With r²SCAN, we obtain for La2Cu3Au (Fmmm, No. 69) a K0 of 77 GPa.
Calculations on Cs3CePu2S6 (C2/m) with r²SCAN+rVV10 yield an electron occupation of the 5f subshell per plutonium atom of 5.3, a centroid of the occupied Pu 5f PDOS (E_VBM = 0) of -1.06 eV, an electron occupation of the 3p subshell per sulfur atom of 4.8 and a centroid of the occupied S 3p PDOS (E_VBM = 0) of -3.08 eV.
Calculations on ScTiAg (P4/nmm, No. 129) with r²SCAN yield a smallest titanium–titanium separation d_min of 2.75 Å and a shortest Sc–Ag distance of 2.90 Å.
With r²SCAN, we obtain for PuCoBC (P4/nmm, No. 129) a Pu 6d PDOS at EF (states/eV/Pu atom) of 0.23, a Pu 5f PDOS at EF (states/eV/Pu atom) of 1.59, a Co 3d PDOS at EF (states/eV/Co atom) of 0.53, a B 2p PDOS at EF (states/eV/B atom) of 0.17 and a C 2p PDOS at EF (states/eV/C atom) of 0.16.
Calculations on Ag3ZnAl6 (P-3m1) with r²SCAN yield an avg. Bader charge (Ag) of -0.68 e, an avg. Bader charge (Zn) of -0.40 e and an avg. Bader charge (Al) of 0.41 e.
Calculations on Ba8Pt3Cu (R-3m, No. 166) with r²SCAN+rVV10 yield a ρ × λ (worst axis) of 40.0 ×10⁻¹⁶ Ω m².
Calculations on BaTc2O8 (C2/m, No. 12) with r²SCAN yield an electron occupation of the 5p subshell per barium atom of 5.9, a centroid of the occupied Ba 5p PDOS (E_VBM = 0) of -9.77 eV, an electron occupation of the 4d subshell per technetium atom of 4.2, a centroid of the occupied Tc 4d PDOS (E_VBM = 0) of -4.17 eV, an electron occupation of the 2p subshell per oxygen atom of 4.7 and a centroid of the occupied O 2p PDOS (E_VBM = 0) of -1.80 eV.
With r²SCAN+U, we obtain for NaV3O7 (C2, No. 5) a 300 K effective density of valence-band states NV of 1.8e+20 cm^-3, an energy offset ΔE to the next same-spin valence band of 0.01 eV and an energy distance to the opposite-spin VBM of 2.08 eV.